First-principles data

Calculations on a Ga atom (with a share of the trapped electrons; neighbours O at 1.84, 1.86 and 1.91 Å; nearest metal Ga at 2.59 Å; 1.44 Å from the defect) at an O vacancy (charge 0; the missing O was bonded to 2 Ga and 1 Zn; nearest metals Ga at 1.4 Å, Ga at 1.6 Å, Zn at 1.7 Å, Zn at 3.3 Å and Zn at 3.4 Å) in amorphous Ga-Zn oxide (Ga:Zn = 1:5) with DFT (r2SCAN) (remark: such values missed their lab check; a learned potential made the glass) yield a ⁷¹Ga quadrupolar coupling constant C_Q of 15.6 MHz and an asymmetry parameter of the nuclear quadrupole interaction of 0.34. Calculations on antiparallel bilayer HfS$_2$ with eclipsed interfacial anions (AbC CbA stacking) (sites labeled bottom to top, uppercase for anions and lowercase for cations) with r2SCAN+rVV10 (remark: not checked against measurements) yield a stacking energy with respect to AbC AcB of 61.58 meV per unit cell and a vertical separation between the closest atomic planes of neighboring layers of 3.591 angstrom. Calculations on substitutional Zr on the Si site in β-Si$_3$N$_4$ (charge 0, atom: N with 2 Si at 1.68 to 1.69 Å and 1 Zr at 2.00 Å, 2.0 Å from the defect) with HSE06 ΔSCF on r2SCAN geometries (remark: such values missed their lab check) yield a N 1s binding energy shift with respect to the corresponding site in the pristine bulk of -0.82 eV and a ΔE$_B$(N 1s) relative to the perfect-crystal N site average of -1.12 eV. With r2SCAN ΔSCF on r2SCAN+rVV10 geometries, we obtain for a Cl atom (in Cl3MoO; bonded to Mo, and to Hf of the surface; Cl-Mo 2.56 Å, Cl-surface Hf 2.62 Å) of the adsorbed product of the step O-H* + MoOCl4 → O-MoOCl3* + HCl on hydroxylated m-HfO$_2$($\bar{1}$11) with terminal and bridging OH coverages of 2.3 and 2.3 nm⁻² (θ = 0.76 nm⁻²) (remark: its lab check passed, but had no case like this; the product may have lower forms) a Cl 2p3/2 core-electron binding energy (CEBE) from the adsorbate-free substrate's vacuum level on a scale anchored to one measured line of 203.53 eV. Calculations on a cluster of 3 Sn atoms on the clean Ta termination of θ-TaN(0001) (lowest-energy geometry found, no chemical reaction with the support) with RPBE (remark: the same calculation in r2SCAN+rVV10 missed its lab check; a cluster changed between flat and heaped in this method) yield an energy gain per atom on clustering of isolated adatoms (positive if clustering is favourable) of 0.16 eV, an energy cost of splitting off one atom as an isolated adatom of 0.20 eV and an average energy per atom needed to remove all atoms of the cluster from the surface to vacuum as free atoms of 4.13 eV. Calculations on ion-pair dissociation of gaseous TaO into Ta⁺ and O⁻ by electron impact with r2SCAN-D4//ωB97X-D3(BJ) (remark: not checked against measurements; an atom's spin-orbit lowering may be too small) yield a thermochemical threshold at 0 K of 13.91 eV. Calculations on a pair of neutral C and La atoms in vacuum (lowest-lying state found, measured from the free-atom dissociation limit) with scalar-relativistic Hartree-Fock (remark: not checked against measurements) yield a potential energy of interaction with the atoms 1 Å apart of 61.72 eV, a potential energy of interaction with the atoms 1.1 Å apart of 37.60 eV, a potential energy of interaction with the atoms 1.2 Å apart of 22.26 eV, a potential energy of interaction with the atoms 1.3 Å apart of 12.54 eV, a potential energy of interaction with the atoms 1.4 Å apart of 6.585 eV and a potential energy of interaction with the atoms 1.5 Å apart of 2.967 eV. With ωB97M-V without VV10//ωB97X-D3(BJ), we obtain for gaseous SiMe2(SiH3) (name: dimethyl(silyl)silicon) a permanent dipole moment of 1.26 D. Calculations on substitutional O on the N site in c-BN (total magnetic moment 0 μB for q = +1 and 1 μB for q = 0) with HISS (remark: one charge is never the lowest (negative U)) yield a mass-weighted displacement ΔQ between charge states +1 and 0 of 1.61 amu^½ Å and a largest shift in atomic position between the relaxed +1 and 0 charge states of 0.35 angstrom. With ωB97M(2)//PBE0-D3(BJ), we obtain for the gas-phase reaction Pt(EtCp)2 → Pt(EtCp) + EtCp (remark: not checked against measurements) a BDE_298 of 368.4 kJ/mol. With DFT (r2SCAN), we obtain for substitutional C on the O site paired with an O vacancy in sapphire (Al$_2$O$_3$) (charge 0, C1 symmetry, local vibrational mode: the highest of 2) (remark: its lab check passed, but had no case like this) a harmonic isotope shift ν(¹³C) − ν(¹²C) for substitution of the defect C atom of -34.0 1/cm. With binary-encounter-Bethe (BEB) theory on Hartree-Fock orbitals with an ωB97M-V threshold, we obtain for gaseous SiH3(iBu) (name: isobutylsilane) (remark: not checked against measurements) an electron-impact TICS at 12 eV of 0.178 Å², an electron-impact TICS at 15 eV of 1.48 Å², an electron-impact TICS at 20 eV of 4.90 Å², an electron-impact TICS at 30 eV of 10.0 Å², an electron-impact TICS at 50 eV of 14.1 Å² and an electron-impact TICS at 70 eV of 14.8 Å². Calculations on rock salt AlN with Mg on 8.33% of the cation sites and Zr on 8.33% of the cation sites (stress-free, one quasi-random Al40Mg4Zr4N48 cell) with DFT (LDA) (remark: not checked against measurements) yield an a of 4.097 angstrom. With DFT (PBEsol), we obtain for In-substituted wurtzite Al$_{0.83}$Sc$_{0.17}$N (16.7% cation-site substitution) (σ = 0, single SQS configuration, Al$_{32}$Sc$_8$In$_8$N$_{48}$) a longitudinal wave velocity along the c axis at constant electric displacement of 8.38 km s⁻¹. Calculations on a pair of neutral C and S atoms in vacuum (collision treated classically, repulsive wall only, lowest state found, as a function of relative translational energy) with scalar-relativistic Hartree-Fock (remark: not checked against measurements) yield an elastic momentum-transfer cross section Q$_m$ at 100 eV of 2.01 Å², an elastic momentum-transfer cross section Q$_m$ at 300 eV of 1.02 Å² and an elastic momentum-transfer cross section Q$_m$ at 1000 eV of 0.409 Å². Calculations on vacant O site in amorphous In–Ga–Zn oxide (In:Ga:Zn = 2:3:1) (S7 (174-atom structural model)) with HSE06 (relaxed in HSE06) + transition-state theory with r2SCAN prefactors (remark: a learned potential made the glass; not checked against measurements; a lower path may be missing) yield a log₁₀ D$_q$ (cm² s⁻¹), q = +2, at 100 °C of -24.0, a log₁₀ D$_q$ (cm² s⁻¹), q = +2, at 200 °C of -19.0, a log₁₀ D$_q$ (cm² s⁻¹), q = +2, at 300 °C of -15.8 and a log₁₀ D$_q$ (cm² s⁻¹), q = +2, at 400 °C of -13.5. With ωB97M-V//PBE0-D3(BJ), we obtain for gaseous MoCl5(C2H4) an electronic ground-state spin multiplicity of 2. Calculations on a pair of neutral Na and Co atoms in vacuum (lowest-lying state found, central collision (b = 0), energy in the centre-of-mass frame) with scalar-relativistic PBE0 (remark: not checked against measurements) yield a distance of closest approach at 1000 eV of 0.4174 angstrom and a distance of closest approach at 3000 eV of 0.2737 angstrom. Calculations on the gas-phase ion-pair formation e⁻ + IrCp(C2H4)(CO) → IrCp(C2H4)⁻ + CO⁺ + e⁻ with B2GP-PLYP-D3(BJ)//ωB97X-D3(BJ) (remark: not checked against measurements) yield a thermochemical threshold at 0 K of 15.99 eV. Calculations on the reaction Ru(EtCp)(dmpd) → Ru(dmpd)* + EtCp* (Ru(EtCp)(dmpd) = (2,4-dimethylpentadienyl)(ethylcyclopentadienyl)ruthenium) on Mo (110), bare (1.12 nm² periodic slab model) with rev-vdW-DF2//r2SCAN+rVV10 (remark: r2SCAN+rVV10 missed its lab check on barriers; a higher saddle may lie on the way; crowded by its periodic images; the adsorbed molecule has a nearly broken bond) yield a reaction barrier from the adsorbed state of 1.84 eV. Calculations on the transition state of the gas-phase protolysis Ir(acac)(CO)2 + HCl → IrCl(CO)2 + Hacac (singlet path; Hacac: acetylacetone (enol), acac: acetylacetonate) with ωB97X-D3(BJ) yield an Ir···O separation in the bond undergoing cleavage of 2.08 angstrom, a Mayer bond order for the Ir-O bond being cleaved of 0.59, a H···Cl separation in the bond undergoing cleavage of 1.58 angstrom, a Mayer bond order for the H-Cl bond being cleaved of 0.50, an Ir-Cl distance (forming bond) of 2.72 angstrom and a Mayer's bond order for the nascent iridium-chlorine bond of 0.34. Calculations on an O atom (bonded to 1 Ga and 2 Zn; 3.02 Å from the defect) at an O vacancy (charge +2; the missing O was bonded to 2 Ga and 1 Zn; nearest metals Zn at 2.6 Å, Ga at 3.0 Å, Zn at 3.1 Å, Ga at 3.1 Å and In at 3.1 Å) in amorphous InGaZnO_x (In/Ga/Zn molar ratio 1/1/4) with DFT (r2SCAN) (remark: not checked against measurements; a learned potential made the glass; includes a lasting rearrangement of the glass; without the cell's charged background, about 0.2 eV higher per unit of positive charge; with the core hole its sign may differ) yield an O 1s XPS binding energy shift (initial-state approximation) referenced to the mean of all O sites in the defect-free film of 0.07 eV and a change in the atom's initial-state O 1s binding energy on introducing the defect of 0.04 eV. With DLPNO-CCSD(T)/CBS//B3LYP-D4 plus ωB97M-V/SMD solvation, we obtain for aqueous-phase oxidation of the Ge-H bond in the GeH(GeH$_3$)$_2$-H cluster model of Ge by the HO$_2$⁻ anion (concerted oxidation with 3 additional explicit waters, etchant concentration 1 mol L⁻¹) (remark: this method missed its lab check; B3LYP-D4 and ωB97M-V disagree, so the saddle may be misplaced; ωB97M-V's barriers for Ge and SiGe are far above those from measured etch rates) a Gibbs free energy of activation ΔG‡ at 25 °C for the greatest climb from the reactants or any previously reached minimum of 107.2 kJ/mol and a log10 of the per-bond transition state theory rate in s⁻¹ at 25 °C in 1 M etchant of -6.0. Calculations on ion-pair production in the gas phase (e + PdF$_4$ → PdF$_3$⁺ + F⁻ + e) with B2GP-PLYP-D3(BJ)//ωB97X-D3(BJ) (remark: not checked against measurements; a ground state's spin is unsure) yield a thermochemical threshold at 0 K of 10.61 eV. With ωB97M-V//ωB97X-D3(BJ), we obtain for the dissociation of rearranged RuO$_2$H⁺ into Ru(O)H and O⁺ in the gas phase (remark: not checked against measurements; unsure, as CCSD(T) disagrees) a dissociation energy D_0 of 9.99 eV. With DFT (r2SCAN), we obtain for an O atom (bonded to 2 In and 1 Ga; 2.63 Å from the defect) at interstitial H (charge -1; as a hydroxyl; nearest metals Zn at 2.4 Å, Zn at 2.5 Å, Zn at 2.6 Å, In at 3.3 Å and Ga at 3.4 Å) in low-density amorphous structure of InGaZnO$_4$ at 5.53 grams per cubic centimetre (remark: such values missed their lab check; a learned potential made the glass; it may ionize in a larger cell; metals trap two of the electrons, and in HSE06 such forms are almost never as stable as charge +1; includes a lasting rearrangement of the glass) a ¹⁷O C_Q of 4.88 MHz and an asymmetry parameter of the nuclear quadrupole interaction of 0.56. Calculations on a Ga atom (bonded to 5 O at 1.86 to 2.16 Å) in amorphous InGaZnO_x (In/Ga/Zn molar ratio 1/4/1) (defect-free, melt-quenched sample 2) with r2SCAN with semicore states (remark: such values missed their lab check; a learned potential made the glass) yield a ⁷¹Ga quadrupolar coupling constant C_Q of 12.4 MHz. Calculations on initially bare Ge(100), with buckled dimers (p(2×2)), after adsorbing 0.8 HCl per nm² (1.28 nm² cell) with RPBE//r2SCAN+rVV10 (remark: r2SCAN+rVV10 missed its lab check on level shifts) yield a ΔE$_{vac}$ vs. the unmodified surface (referenced to the potential deep in the slab) of 0.31 eV. Calculations on a 5-layer stack of WS2 in AbA BaB CbC BcB CbC stacking (sites lettered from the bottom, anions in capitals) with DFT (LDA) (remark: not checked against measurements) yield a distance between neighboring atomic planes at the interface of layers 1 and 2 from the bottom of 2.947 angstrom, a distance between neighboring atomic planes at the interface of layers 2 and 3 from the bottom of 2.941 angstrom, a distance between neighboring atomic planes at the interface of layers 3 and 4 from the bottom of 2.952 angstrom and a distance between neighboring atomic planes at the interface of layers 4 and 5 from the bottom of 2.948 angstrom. Calculations on substitutional In on the Ga site in zincblende GaAs (each chemical potential set to the energy per atom of the pure element) with r2SCAN with HSE06 band edges (remark: not checked against measurements) yield a formation energy (E$_F$ = E$_g$/2) of 0.32 eV and a favored charge state for the Fermi level at the gap center of 0.00 e. Calculations on La-for-Hf substitution at the (100)-plane 180° ferroelectric domain wall in o-phase (Pca2_1) Hf$_{0.5}$Zr$_{0.5}$O$_2$ (with the tetragonal pattern reversed and the polar layers in register, cations ordered in planes that alternate along c, charge -1, defect at (0, 0, 0) of the non-polar parent's cell, one defect per 51 Å² of wall) with r2SCAN+rVV10 (remark: not checked against measurements; uncorrected for its images' field, which can attract the wall) yield a magnitude of the energy change of the defect from one domain to the other of 0.002 eV. With ωB97M-V//r2SCAN+rVV10, we obtain for H$_2$O on alpha-cristobalite SiO$_2$(101) bearing 4.9 surface Cl per nm² (0.61 intact molecules per nm²) (remark: not checked against measurements) an electronic adsorption energy ΔE$_{ads}$, exothermic negative of -0.29 eV.